When the (110) facet of CuInTe₂ (copper indium ditelluride) (space group I4̄2d, #122) (Te-terminated, with CuIn beneath, from the bulk band edges) is calculated with r2SCAN+rVV10, the electron affinity (EA) is 4.3 eV.
When the (112) facet of scheelite-type scandium orthovanadate (space group I4₁/a, #88) (O-terminated, with 2 O beneath, from the bulk band edges) is calculated with hybrid DFT (HSE06), the electron affinity (EA) is 4.7 eV.